First-principles data

Compound, Method, Remark, Energy of adsorption (negative = exothermic) [eV], Formation energy referenced to gas-phase NH3 and H2 [eV]
N2H4 adsorbed on the Rh(111) surface, r2SCAN+rVV10//rev-vdW-DF2, the same calculation in rev-vdW-DF2 missed its lab check; the slab's lower magnetic state isn't used, -1.76, 0.29